[rMS-RPBEl] Sr2Al2Sn3 (C2/m): density of states within about 0.4 eV of the Fermi energy = 0.409 states/eV per atom
[GGA-PBEsol] intermetallic Mg2Co2Ga3 (C2/m, #12): density of states within about 0.4 eV of the Fermi energy = 0.592 states/eV per atom
[r2SCAN+rVV10] HfZrTi2Se2Te6 (Pm, #6), (1,1) superlattice: density of states within about 0.4 eV of the Fermi energy = 0.362 states/eV per atom
[GGA-PBEsol] ZnSnTe2 (zinc tin telluride) (R-3m, #166), (1,1) superlattice: density of states within about 0.4 eV of the Fermi energy = 0.306 states/eV per atom